Calculations on MgSnSeTe (No. 187) (P = 0.5 GPa) with rev-vdW-DF2 yield an average DOS within approximately ±0.2 eV of the Fermi level of 0.566 states/eV per atom.
Calculations on NbWS2Se2 (No. 187) with r2SCAN yield an average DOS within approximately ±0.2 eV of the Fermi level of 0.431 states/eV per atom.
With PBEsol, we obtain for Cd2SeTe (No. 166) an average DOS within approximately ±0.2 eV of the Fermi level of 0.317 states/eV per atom and a mean Fermi velocity ⟨vF⟩ of 4.777 10⁵ m/s.
Calculations on MoVS4 (No. 187) ((0001)-plane biaxial strain: +3%) with r2SCAN+rVV10 yield an average DOS within approximately ±0.2 eV of the Fermi level of 0.131 states/eV per atom, a DOS spin polarization near EF of -4.73 % and a maximum spin magnetic moment on a single atom of 1.111 μ_B.
With revPBE, we obtain for CuAgNiGa (F-43m) an average DOS within approximately ±0.2 eV of the Fermi level of 0.442 states/eV per atom and a mean Fermi velocity ⟨vF⟩ of 7.762 10⁵ m/s.
With r2SCAN, we obtain for TaW3N4 (No. 38) ((001)-plane biaxial strain: +2%) an average DOS within approximately ±0.2 eV of the Fermi level of 0.454 states/eV per atom, a ΔE vs. the undeformed cell of 19.88 meV/atom and a mean biaxial stress (tension positive) of 15.12 GPa.
With PBEsol, we obtain for Hf3Nb2CN4 (No. 166) (shear strain of +3.6% between the [1-100] and [0001] directions) an average DOS within approximately ±0.2 eV of the Fermi level of 0.341 states/eV per atom, a ΔE vs. the undeformed cell of 9.903 meV/atom and a shear stress of 7.934 GPa.
Calculations on SnCdS2 (P4/mmm) (+3% uniaxial strain along [100], other dimensions held) with r2SCAN yield an average DOS within approximately ±0.2 eV of the Fermi level of 0.154 states/eV per atom, a mean Fermi velocity ⟨vF⟩ of 6.834 10⁵ m/s, a ΔE vs. the undeformed cell of 5.784 meV/atom and a σ (uniaxial, tension positive) of 2.960 GPa.
Calculations on Se (Pmma) with PBE+D3(BJ) yield an average DOS within approximately ±0.2 eV of the Fermi level of 0.466 states/eV per atom and a mean Fermi velocity ⟨vF⟩ of 11.31 10⁵ m/s.
Calculations on K2ZrWO6 (No. 123) (shear strain of +3% between the [110] and [001] directions) with PBE yield an average DOS within approximately ±0.2 eV of the Fermi level of 0.092 states/eV per atom.
With PBEsol, we obtain for dhcp gold (+1.5% uniaxial deformation along [0001], cell otherwise fixed) (remark: doubtful: the k-mesh, or the interpolation on it, may be too coarse) an average DOS within approximately ±0.2 eV of the Fermi level of 0.297 states/eV per atom.
Calculations on CoPt2Si6 (No. 139) with LDA (VWN) yield an average DOS within approximately ±0.2 eV of the Fermi level of 0.168 states/eV per atom.
With PBE+D2, we obtain for NbMo (No. 10) an average DOS within approximately ±0.2 eV of the Fermi level of 0.638 states/eV per atom.
With PBEsol, we obtain for Re3Mn3In2C2 (P-4m2) (remark: not the ground state) an average DOS within approximately ±0.2 eV of the Fermi level of 0.782 states/eV per atom, a DOS spin polarization near EF of -13.01 % and a maximum spin magnetic moment on a single atom of 1.978 μ_B.
With LDA, we obtain for CsCeO2 (No. 123) (+2% uniaxial deformation along [001], cell otherwise fixed) (remark: doubtful) an average DOS within approximately ±0.2 eV of the Fermi level of 1.237 states/eV per atom and a DOS spin polarization near EF of 53.85 %.
Calculations on AuSn2 (Fm-3m) (on the lattice of IrSn2) with PBE yield an average DOS within approximately ±0.2 eV of the Fermi level of 0.468 states/eV per atom and a mean Fermi velocity ⟨vF⟩ of 9.889 10⁵ m/s.